Formula	Symmetry	System	Functional	Remark	Result	lab value
AgHF2	R-3m	(11-20) surface, 3.7 Å film	HSE03	-	ionisation energy 7.55 eV	-
vacancy-ordered double perovskite rubidium hexachlorostannate(111)	-	17.5 Å thick film	DFT (PBEsol)	-	electron affinity χ 4.30 eV	-
C (carbon)	-	substitutional P impurity in a sheet, sublattice concentration 1/54	DFT-LDA	-	calculated gap between the highest occupied and lowest unoccupied levels 0.000 eV	-
NbAl	Cmmm	-	SCAN	-	density of states within about 0.4 eV of the Fermi energy 0.483 states/eV per atom	-
InGaAlAs3	Pm	Zn substituting for Al (site 1 of 2), 1 in 4	AM05	doubtful: it includes the strain energy of another functional's geometry	substitution energy E<sub>sub</sub> 0.90 eV	-
In<sub>5</sub>Ga<sub>2</sub>P<sub>7</sub>	Cm	Pb replacing In (site 3 of 3), sublattice concentration 1/10	DFT (PBEsol)	-	length of lattice vector a 7.092 angstrom; length of lattice vector b 28.58 angstrom; unit-cell edge length c 4.078 angstrom; doped-site bond distance d<sub>avg</sub>, averaged over the 4 nearest neighbours 2.690 angstrom; per-atom volume change ΔV/V<sub>0</sub> 1.702 %	-
CdI2-type ferrous bromide	P-3m1	-	DFT-LDA	-	density of states within about 0.4 eV of the Fermi energy 0.944 states/eV per atom; spin polarisation near the Fermi level -97.96 %; largest local spin magnetic moment μ<sub>spin</sub> 3.339 Bohr magnetons	ordered moment = 4.2 μB (for Fe, 4.2 K)
InAl<sub>2</sub>P<sub>3</sub>	P3m1	neutral vacancy on the P sublattice (next to 3 Al and 1 In), biaxial ε<sub>∥</sub> = -2.4% in (0001) ({111} in cubic indices), 24 atoms/cell, μ<sub>i</sub> from the pure elements	r2SCAN+D3(BJ)-ATM	-	defect formation enthalpy ΔH<sub>f</sub> 3.94 eV	-
GeSSe	P3m1	Sb replacing Se, sublattice concentration 1/9	PBE+D3(BJ)	-	length of lattice vector a 3.522 angstrom; unit-cell edge length c 6.140 angstrom; doped-site bond distance d<sub>avg</sub>, averaged over the 3 nearest neighbours 2.623 angstrom; per-atom volume change ΔV/V<sub>0</sub> 5.905 %	-
In2CO	P3m1	(11-20) surface, 5.6 Å film	DFT (PBE)	doubtful	WF 4.70 eV	-
InGa<sub>4</sub>AlN<sub>6</sub>(010)	Cm	9.8 Å thick film	DFT (r2SCAN)	-	average nearest-neighbor distance 1.901 angstrom; slab thickness d between the centres of the outermost atoms 8.514 angstrom; minimum nearest-neighbour distance 1.828 angstrom	-
Pd<sub>4</sub>Se<sub>4</sub>TeS<sub>3</sub>	P1	-	DFT (PBEsol)	-	ρ<sub>calc</sub> 6.397 g/cm³; average nearest-neighbor distance 2.326 angstrom; length of lattice vector a 5.680 angstrom; length of lattice vector b 5.797 angstrom; unit-cell edge length c 7.615 angstrom; average distance d<sub>avg</sub> from S to the 3 nearest atoms 2.314 angstrom	-
VN (vanadium mononitride)	P6<sub>3</sub>/mmc	neutral vacancy on the vanadium sublattice (site 2 of 2), 32-atom supercell	DFT (PBE)	-	density of states within about 0.4 eV of the Fermi energy 0.506 states/eV per atom; spin polarisation near the Fermi level -3.05 %	-
FeB-type hafnium monosilicide	-	Ta replacing Hf, sublattice concentration 1/16	r2SCAN+D3(BJ)-ATM	-	density of states within about 0.4 eV of the Fermi energy 0.261 states/eV per atom	-
Hg2ZnTe3	P1	-	DFT (PBE)	-	calculated gap between the highest occupied and lowest unoccupied levels 0.050 eV	-
Zn3CdS2Se2	Pm	-	DFT (PBE)	doubtful	average electronic part of the relative permittivity 6.930; polarization-averaged long-wavelength refractive index 2.632	-
ordered InSe<sub>0.5</sub>S<sub>0.5</sub>	P3m1	2D sheet, 2-layer stack	PBE+D4	-	calculated min. direct gap 1.291 eV	-
GeSi2O6	C2	B substituting for Si, 1 in 8	DFT (PBE)	-	total spin magnetic moment of the cell 0.999 Bohr magnetons; largest local spin magnetic moment μ<sub>spin</sub> 0.216 Bohr magnetons	-
LiRh<sub>2</sub>Si<sub>2</sub>	P4/mbm	neutral vacancy on the Rh sublattice, 30-atom supercell	DFT (r2SCAN)	-	density of states within about 0.4 eV of the Fermi energy 0.254 states/eV per atom	-
BeGeAs<sub>2</sub>(11-20)	R3m	7.6 Å thick film	rev-vdW-DF2	-	calculated min. direct gap 0.667 eV	-
Hf<sub>3</sub>SSe<sub>5</sub>	R3	2D sheet, 2-layer stack	r2SCAN+D3(BJ)	-	average nearest-neighbor distance 2.605 angstrom; thickness between the outermost atoms 9.326 angstrom; average spacing between neighboring layers 6.193 angstrom	-
trirutile cobalt tantalate	-	-	LDA+U	-	largest local spin magnetic moment μ<sub>spin</sub> 2.658 Bohr magnetons	-
α-sodium metaaluminate(11-20)	R-3m	7.2 Å thick film	optB86b-vdW	-	ionisation energy 5.01 eV	-
MgAg<sub>2</sub>(001)	Cmcm	4.8 Å thick film	DFT (PBEsol)	doubtful: the k-mesh, or the interpolation on it, may be too coarse	WF 4.07 eV	-